F-terminated amorphous SiO$_2$ (4.1 F nm⁻²), reaction Ru(tmm)(CO)3 → Ru(tmm)(CO)2* + CO (Ru(tmm)(CO)3 = tricarbonyl(trimethylenemethane)ruthenium), 1.45 nm² cell, gas at 10 Pa by transition-state theory on rev-vdW-DF2//r²SCAN+rVV10 (remark: this method missed its lab check on sticking probabilities; a lower path may exist; one patch of a glass that a learned potential made; the slab has a lower form) => Arrhenius activation energy of the surface reaction starting from the adsorbed state at 250 °C 2.05 eV, base-10 logarithm of the unimolecular rate constant from the adsorbed state in s⁻¹ at 250 °C -6.0, log k$_b$ (base 10, backward reaction, s⁻¹) at 250 °C 9.6, log10 of the reaction probability at 250 °C -18.8
amorphous WO3 with 4.1 OH per nm² (a model of tungsten's native oxide), reaction C4H9S* + H2O → BuSH + OH* at a full inhibitor layer of butanethiol (bound by BuSH + OH* → C4H9S* + H2O; 4.1 per nm²), 1.46 nm² cell, gas at 10 Pa by transition-state theory on HSE06-D3(BJ)//r²SCAN+rVV10 (remark: r2SCAN+rVV10 missed its lab check on layers' densities and losses; an approximate top, which may be no true saddle; one patch of a glass that a learned potential made; with estimated vibrations) => Arrhenius activation energy of the surface reaction starting from the adsorbed state at 250 °C 1.44 eV, base-10 logarithm of the unimolecular rate constant from the adsorbed state in s⁻¹ at 250 °C -0.3, log k$_b$ (base 10, backward reaction, s⁻¹) at 250 °C -0.5, log10 of the reaction probability at 250 °C -12.2
clean Ru(0001) surface, reaction HfCp(NMe2)3 → C11H22HfN3* + H* (by C-H scission; HfCp(NMe2)3 = (cyclopentadienyl)tris(dimethylamido)hafnium) at a full inhibitor layer of 2,2,6,6-tetramethyl-3,5-heptanedione (enol) (bound by Hthd → C11H19O2* + ½ H2; 1.9 per nm²), less one molecule per cell,, 1.57 nm² cell, gas at 10 Pa by transition-state theory on optB88-vdW//r²SCAN+rVV10 (remark: not checked against measurements; the inhibitors move aside, over an unknown barrier; with estimated vibrations) => Arrhenius activation energy of the surface reaction starting from the adsorbed state at 250 °C 0.77 eV, base-10 logarithm of the unimolecular rate constant from the adsorbed state in s⁻¹ at 250 °C 5.7, log k$_b$ (base 10, backward reaction, s⁻¹) at 250 °C 4.2, log10 of the reaction probability at 250 °C 0.0
hydroxylated monoclinic ZrO2(-111), with 4.5 bridging OH per nm², reaction [C4H9S]* + Ru(tmm)(CO)3 → [C4H9S]Ru(tmm)(CO)2* + CO (Ru(tmm)(CO)3 = tricarbonyl(trimethylenemethane)ruthenium) at a full inhibitor layer of butanethiol (bound by BuSH + OH* → C4H9S* + H2O; 3.0 per nm²), 1.33 nm² cell, gas at 10 Pa by transition-state theory on r²SCAN+rVV10 (remark: not checked against measurements; an unconfirmed saddle; with estimated vibrations) => Arrhenius activation energy of the surface reaction starting from the adsorbed state at 250 °C 1.73 eV, log10 of the first-order pre-exponential factor for reaction of the adsorbed species in s⁻¹ at 250 °C 13.0, base-10 logarithm of the unimolecular rate constant from the adsorbed state in s⁻¹ at 250 °C -3.7, log k$_b$ (base 10, backward reaction, s⁻¹) at 250 °C 6.2, log10 of the reaction probability at 250 °C -14.3
amorphous HfO2 with 6.7 OH per nm², reaction O-H* + Hf(NMe2)4 → O-Hf(NMe2)3* + HNMe2 (Hf(NMe2)4 = tetrakis(dimethylamido)hafnium), 1.19 nm² cell, gas at 10 Pa by transition-state theory on HSE06-D3(BJ)//r²SCAN+rVV10 (remark: r2SCAN+rVV10 missed its lab check on sticking probabilities; a lower path may exist; includes a rearrangement of the surface; one patch of a glass that a learned potential made; with estimated vibrations) => Arrhenius activation energy of the surface reaction starting from the adsorbed state at 250 °C 0.14 eV, base-10 logarithm of the unimolecular rate constant from the adsorbed state in s⁻¹ at 250 °C 10.6
clean W(110) surface, reaction HfCl4 → HfCl3* + Cl* at a full inhibitor layer of butylphosphonic acid (bound by BuPO3H2 → PC4H10O3* + ½ H2; 5.4 per nm²), less one molecule per cell,, 1.48 nm² cell, gas at 10 Pa by transition-state theory on rev-vdW-DF2//r²SCAN+rVV10 (remark: not checked against measurements; from a constrained structure, not a true saddle; the inhibitors move aside, over an unknown barrier; the reference layer relaxed to a lower form; the top may be a constrained point on the way into the layer; with estimated vibrations) => Arrhenius activation energy of the surface reaction starting from the adsorbed state at 250 °C 1.08 eV, base-10 logarithm of the unimolecular rate constant from the adsorbed state in s⁻¹ at 250 °C 1.6, log k$_b$ (base 10, backward reaction, s⁻¹) at 250 °C 4.6, log10 of the one-way (forward) rate per site in s⁻¹ at 250 °C, with no reverse reaction -7.7
a-MoO$_3$ with 4.1 OH/nm² (Mo native oxide model), reaction Ru(tmm)(CO)3 → Ru(tmm)(CO)2* + CO (Ru(tmm)(CO)3 = tricarbonyl(trimethylenemethane)ruthenium) at a full inhibitor layer of acetic acid (bound by AcOH + OH* → C2H3O2* + H2O; 4.1 per nm²), 1.46 nm² cell, gas at 10 Pa by transition-state theory on optB88-vdW//r²SCAN+rVV10 (remark: not checked against measurements; a structure isn't fully relaxed; from a constrained structure, not a true saddle; one patch of a glass that a learned potential made; the reference layer relaxed to a lower form; with estimated vibrations) => Arrhenius activation energy of the surface reaction starting from the adsorbed state at 250 °C 1.66 eV, base-10 logarithm of the unimolecular rate constant from the adsorbed state in s⁻¹ at 250 °C -2.5, log k$_b$ (base 10, backward reaction, s⁻¹) at 250 °C 6.6
amorphous Al$_2$O$_3$ with 7.2×10¹⁴ OH/cm², reaction O-H* + MoCp2H2 → O-MoH2(C5H5)* + CpH (MoCp2H2 = bis(cyclopentadienyl)dihydridomolybdenum) at a full inhibitor layer of bis(dimethylamino)dimethylsilane (bound by SiMe2(NMe2)2 + H* → SiC4H12N* + C2H7N; 1.8 per nm²), less one molecule per cell,, 1.11 nm² cell, gas at 10 Pa by transition-state theory on HSE06-D3(BJ)//r²SCAN+rVV10 (remark: not checked against measurements; one patch of a glass that a learned potential made; the slab has a lower form; with estimated vibrations) => Arrhenius activation energy of the surface reaction starting from the adsorbed state at 250 °C 2.14 eV, base-10 logarithm of the unimolecular rate constant from the adsorbed state in s⁻¹ at 250 °C -9.1, log k$_b$ (base 10, backward reaction, s⁻¹) at 250 °C 7.8, log10 of the reaction probability at 250 °C -15.2